{"compound": "GeMgO2", "space_group": "P2_1/m, #11", "system": "keeping the SnMgO2 lattice", "method": "PBEsol", "hole effective mass (harmonic mean over directions) [m₀]": 1.069}
{"compound": "SnPtS4", "space_group": "P2/m", "method": "PBE+D3(BJ)", "hole effective mass (harmonic mean over directions) [m₀]": 0.503}
{"compound": "Cu2GaAlO4", "space_group": "P-3m1", "system": "+2% uniaxial strain along [0001], other dimensions held", "method": "PBEsol", "remark": "doubtful", "hole effective mass (harmonic mean over directions) [m₀]": 4.308}
{"compound": "InGaSeS", "space_group": "P3m1, #156", "system": "at a pressure of 4 GPa", "method": "PBE+D3(BJ)", "hole effective mass (harmonic mean over directions) [m₀]": 0.234}
{"compound": "Cd10SSe9", "space_group": "Cm, #8", "system": "[010], [100] shear strain component = +1.5%", "method": "PBEsol", "hole effective mass (harmonic mean over directions) [m₀]": 0.161, "strain energy [meV per atom]": 0.358, "shearing stress (τ) [GPa]": 0.274}
{"compound": "CdZn3S3Se", "space_group": "Pm, #6", "method": "PBEsol+D3", "hole effective mass (harmonic mean over directions) [m₀]": 0.353}
{"compound": "Sn2GaTaO6", "space_group": "P4/mmm, #123", "method": "PBEsol", "remark": "doubtful", "hole effective mass (harmonic mean over directions) [m₀]": 0.391}
{"compound": "YSc4GaN6", "space_group": "Cm, #8", "method": "r²SCAN", "hole effective mass (harmonic mean over directions) [m₀]": 0.404}
{"compound": "Cs2LiIrC6N6", "space_group": "Fm-3m, #225", "method": "GLLB-SC", "hole effective mass (harmonic mean over directions) [m₀]": 2.413}
{"compound": "Ga3AlP3As", "space_group": "Cm, #8", "system": "+3% biaxial strain parallel to (001), zero out-of-plane strain", "method": "PBE+D3", "hole effective mass (harmonic mean over directions) [m₀]": 0.174, "strain energy [meV per atom]": 20.61, "average of the two in-plane principal stresses (tension taken as positive) [GPa]": 4.851}
{"compound": "Al8Se5S3", "space_group": "Pm, #6", "method": "PBE+D3(BJ)", "hole effective mass (harmonic mean over directions) [m₀]": 0.487}
{"compound": "GeSb2SeTe3", "system": "atomically thin sheet, -1.2% in-plane biaxial strain", "method": "PBEsol", "hole effective mass (harmonic mean over directions) [m₀]": 0.248, "strain energy [meV per atom]": 2.682, "average in-plane stress (tensile positive) [N/m]": -1.531}
{"compound": "CaBi2SnO6", "space_group": "R-3, #148", "method": "RPBE", "remark": "doubtful", "hole effective mass (harmonic mean over directions) [m₀]": 3.704}
{"compound": "TiO2", "space_group": "P3_221, #154", "system": "+1.5% biaxial strain parallel to (0001), zero out-of-plane strain", "experiment": "unstrained TiO2 (anatase, I41/amd): hole mass 0.8 m_e (298 K)", "method": "LDA", "hole effective mass (harmonic mean over directions) [m₀]": 2.027}
{"compound": "h-BN", "space_group": "P6_3/mmc, #194", "system": "under uniaxial strain of +0.75% in the [0001] direction", "method": "LDA", "remark": "doubtful", "hole effective mass (harmonic mean over directions) [m₀]": 1.108}
{"compound": "Mo3WSe8", "space_group": "Pmm2, #25", "system": "(010)-plane biaxial strain: -1.5%", "method": "LDA", "hole effective mass (harmonic mean over directions) [m₀]": 1.021}
{"compound": "Zn4SeTe3", "space_group": "P3m1, #156", "method": "PBE", "hole effective mass (harmonic mean over directions) [m₀]": 0.203, "arithmetic mean of the Voigt and Reuss shear moduli [GPa]": 22.63, "aggregate Young's modulus Y (VRH) [GPa]": 58.31, "C11 [GPa]": 78.06, "C12 [GPa]": 33.53}
{"compound": "Hf2Zr3O10", "space_group": "I4/mmm, #139", "system": "(001)-plane biaxial strain: -0.5%", "method": "PBE", "hole effective mass (harmonic mean over directions) [m₀]": 0.743, "strain energy [meV per atom]": 1.186, "average of the two in-plane principal stresses (tension taken as positive) [GPa]": -3.046}
{"compound": "ZrPCl", "space_group": "P3m1, #156", "method": "PBE+D3(BJ)", "hole effective mass (harmonic mean over directions) [m₀]": 1.222, "arithmetic mean of the Voigt and Reuss shear moduli [GPa]": 22.09, "aggregate Young's modulus Y (VRH) [GPa]": 54.32, "C11 [GPa]": 106.9, "C12 [GPa]": 22.27}
{"compound": "In4Cl3Br", "space_group": "P4/mmm, #123", "method": "PBEsol", "remark": "doubtful", "hole effective mass (harmonic mean over directions) [m₀]": 0.181}
{"compound": "SnSiC2", "space_group": "P3m1, #156", "method": "PBE", "hole effective mass (harmonic mean over directions) [m₀]": 0.517}
{"compound": "Sn2Pb6Se5Te3", "space_group": "Pm, #6", "method": "r2SCAN+rVV10", "remark": "doubtful", "hole effective mass (harmonic mean over directions) [m₀]": 0.127}
{"compound": "Ga4PAs3", "space_group": "Cm, #8", "method": "LAK", "hole effective mass (harmonic mean over directions) [m₀]": 0.187}
{"compound": "SiO2", "space_group": "Pna2_1, #33", "system": "[100], [010] shear strain component = +0.75%", "method": "PBEsol", "hole effective mass (harmonic mean over directions) [m₀]": 2.761, "strain energy [meV per atom]": 0.094, "shearing stress (τ) [GPa]": 0.236}